Simulation summary

tetragonal Ni2PdAl2 (P4/mbm, tetragonal)
functional: DFT (r2SCAN)
ε1 at 633 nm: -4.6
imaginary part of the dielectric function at 633 nm: 14

tetragonal SrPdAgSb2 (P4/nmm, tetragonal)
functional: DFT (r2SCAN)
ε1 at 633 nm: -1.5
imaginary part of the dielectric function at 633 nm: 5.4

orthorhombic Pt7Zn12 (Pbam, orthorhombic)
functional: DFT (r2SCAN)
ε1 at 633 nm: -5.5
imaginary part of the dielectric function at 633 nm: 9.2

monoclinic ordered Sn3AsTe0.5S1.5 (C2/m, monoclinic)
functional: r2SCAN+rVV10
ε1 at 633 nm: 4.6
imaginary part of the dielectric function at 633 nm: 31

orthorhombic UMnAl2 (Cmcm, orthorhombic)
functional: DFT (r2SCAN)
ε1 at 633 nm: 9.1
imaginary part of the dielectric function at 633 nm: 24

ZnGaSnSb3 (Imm2)
functional: r2SCAN+rVV10
ε1 at 633 nm: 13
imaginary part of the dielectric function at 633 nm: 13

YPd8P2 (C2/m)
functional: DFT (r2SCAN)
ε1 at 633 nm: -7.3
imaginary part of the dielectric function at 633 nm: 19

ScHfZn4 (F-43m)
functional: DFT (r2SCAN)
ε1 at 633 nm: -9.7
imaginary part of the dielectric function at 633 nm: 16

rhombohedral Ca2Pt6AlB (R-3m, rhombohedral)
functional: DFT (r2SCAN)
ε1 at 633 nm: 1.2
imaginary part of the dielectric function at 633 nm: 19

CaTiIr2Ga (I-4m2)
functional: DFT (r2SCAN)
ε1 at 633 nm: 6.3
imaginary part of the dielectric function at 633 nm: 17

CoNi7 (Fm-3m)
functional: DFT (r2SCAN)
ε1 at 633 nm: -14
imaginary part of the dielectric function at 633 nm: 25

tetragonal La2CuAu3Zn4 (P-4m2, tetragonal)
functional: DFT (r2SCAN)
ε1 at 633 nm: -9.5
imaginary part of the dielectric function at 633 nm: 11

hexagonal CaRh6Bi4 (P-6m2, hexagonal)
functional: DFT (r2SCAN)
ε1 at 633 nm: 3.6
imaginary part of the dielectric function at 633 nm: 22

cubic TaSn (P213, cubic)
functional: DFT (r2SCAN)
ε1 at 633 nm: 4.7
imaginary part of the dielectric function at 633 nm: 19

tetragonal ScMnCoSi2 (I-4m2, tetragonal)
functional: DFT (r2SCAN)
ε1 at 633 nm: 1.6
imaginary part of the dielectric function at 633 nm: 18

monoclinic Pd3ZnB (Cc, monoclinic)
functional: DFT (r2SCAN)
ε1 at 633 nm: -0.72
imaginary part of the dielectric function at 633 nm: 15